Crystal  Symmetry  Case  Functional  EB measured from E_VBM [eV]
CdZn3Se4  P-43m  Cd 3d5/2 core level  hybrid DFT (HSE06)  401.73